Simulation summary

Calculations on Pb<sub>2</sub>MoO<sub>4</sub> [P2<sub>1</sub>/c] with r2SCAN+U yield a density of 8.69 g/cm³ and an energy above competing phases of 58 meV/atom. With r2SCAN+U, we obtain for Tl2PbVO4 [Pnma] a density of 7.32 g/cm³ and an energy above competing phases of 66 meV/atom. Calculations on Zn<sub>4</sub>SbTe<sub>2</sub>I [I-42m] with DFT (r2SCAN) yield a density of 5.35 g/cm³, an energy above competing phases of 13 meV/atom and a cohesive energy of 2.19 eV/atom. Calculations on HgPdTe [Pnma] with DFT (r2SCAN) yield a density of 9.58 g/cm³, an energy above competing phases of 121 meV/atom, a cohesive energy of 2.44 eV/atom and a states at Fermi level of 0.31 per eV per atom. Calculations on K<sub>4</sub>Cu<sub>3</sub>O<sub>2</sub>(BO<sub>3</sub>) [P2<sub>1</sub>/m] with r2SCAN+U yield a density of 3.08 g/cm³ and an energy above competing phases of 47 meV/atom. Calculations on Rb<sub>2</sub>KBi<sub>2</sub>ScS<sub>6</sub> [P-3m1] with r2SCAN+rVV10 yield a density of 4.54 g/cm³, an energy above competing phases of 23 meV/atom and a cohesive energy of 3.81 eV/atom. Calculations on Ge<sub>5</sub>Te<sub>6</sub> [Cc] with DFT (r2SCAN) yield a density of 5.02 g/cm³, an energy above competing phases of 119 meV/atom and a cohesive energy of 2.94 eV/atom. Calculations on scandium(III) selenide [Fddd] with DFT (r2SCAN) yield a density of 4.48 g/cm³, an energy above competing phases of -100 meV/atom and a cohesive energy of 5.10 eV/atom. As measured, it has a density of 4.55 g/cm³ (Sc2S3 type, orthorhombic, 298 K) and a cohesive energy of 4.91 eV per atom (heats of formation).